DFT results

| formula | space group | system | method | remark | energy of substitution [eV] |
|---|---|---|---|---|---|
| C1 N1 Zr2 | P4/mmm, no. 123 | substitutional hafnium impurity at the zirconium site (next to 2 C and 4 N), 1 in 16 | revPBE | doubtful: it includes the strain energy of another functional's geometry | -0.08 |
| α-copper indium diselenide | - | substitutional gallium impurity at the indium site, 1 in 8 | SevenNet-0 (machine-learned potential) | - | -0.10 |
| PdNiGeSi | Pmn21 | Al substituting for Ge, 1 in 8 | PBEsol | - | -0.51 |
| TiSiO4 | C2 | Ta substituting for Ti, 1 in 6 | PBEsol | - | 2.21 |
| hexagonal cadmium sulfide | - | substitutional gallium impurity at the cadmium site, 1 in 18 | r²SCAN | - | 1.02 |
| ordered Ge1.5Si1.5N4 | P-6, no. 174 | substitutional oxygen impurity at the nitrogen site (next to 3 Ge), 1 in 16 | LDA | doubtful: it includes the strain energy of another functional's geometry | -0.15 |
| Mo1 Nb2 S8 W1 | Pmm2, no. 25 | substitutional selenium impurity at the sulfur site (next to 1 Nb and 2 W), 1 in 16 | r²SCAN | doubtful: it includes the strain energy of another functional's geometry | 0.38 |
| Ga2Al4As2PSb3 | Pm | Sn substituting for Ga (next to 1 As, 1 P and 2 Sb), 1 in 4 | r2SCAN+rVV10 | doubtful: it includes the strain energy of another functional's geometry | 1.31 |
| HfSe2 (hafnium diselenide) | P-3m1, no. 164 | substitutional phosphorus impurity at the selenium site, under -0.75% of biaxial strain in the (0001) plane, 1 in 18 | MS2 | doubtful: it includes the strain energy of another functional's geometry | 2.03 |
| Al1 B2 Ga1 W2 | C2, no. 5 | substitutional zinc impurity at the aluminum site, 1 in 5 | PBE | - | 0.44 |
| Y2ScGaN4 | R3m | Sn substituting for Ga, 1 in 4 | PET-OMat-S (machine-learned potential) | - | 0.63 |
| Al3 Ga1 In2 N6 | P3m1, no. 156 | substitutional sulfur impurity at the nitrogen site (site 4 of 6), 1 in 18 | r2SCAN+D3(BJ)-ATM | doubtful: it includes the strain energy of another functional's geometry | 1.97 |
| C3 Mo1 Si2 | P3m1, no. 156 | substitutional phosphorus impurity at the silicon site (site 2 of 4), 1 in 16 | PBE | - | 0.11 |
| ordered PtGe0.5Si0.5 | Pmc2_1, no. 26 | substitutional indium impurity at the germanium site, 1 in 8 | SevenNet-l3i5 (machine-learned potential) | - | 0.21 |
| Al2 Si2 Sr1 | P-3m1, no. 164 | substitutional cadmium impurity at the aluminum site, 1 in 12 | PET-OMat-S (machine-learned potential) | - | 0.61 |
| Cd1 O6 Zn5 | P3m1, no. 156 | substitutional aluminum impurity at the zinc site (site 2 of 5), 1 in 20 | r²SCAN | doubtful | -3.22 |
| YScSi2O7 | C2 | Ga substituting for Si, 1 in 6 | PBEsol | doubtful: it includes the strain energy of another functional's geometry | 5.69 |
| Br1 Pb1 S2 Sb1 | C2/m, no. 12 | substitutional phosphorus impurity at the sulfur site (4-fold site), 1 in 12 | PBEsol | - | 1.67 |
| Si2 Sn1 | P-3m1, no. 164 | substitutional phosphorus impurity at the silicon site (next to 1 Si and 3 Sn), 1 in 16 | LDA | doubtful | -0.05 |
| SiC2N4 | Pn-3m | Al substituting for C, 1 in 8 | r2SCAN+D4 | doubtful: it includes the strain energy of another functional's geometry | 2.36 |
| C2 Si1 Ta1 | P6_3mc, no. 186 | substitutional chromium impurity at the tantalum site, 1 in 8 | PBE | - | 0.60 |
| K1 Li1 Te1 | P4/nmm, no. 129 | substitutional iodine impurity at the tellurium site, under -1% of biaxial strain in the (001) plane, 1 in 8 | PBE | - | 1.28 |
| La2Ti2O7 | Cmc21 | Nb substituting for Ti (site 2 of 2), 1 in 8 | r²SCAN | - | 1.94 |
| YB2C2 | P4/mbm | S substituting for B, 1 in 16 | PBEsol | - | 4.14 |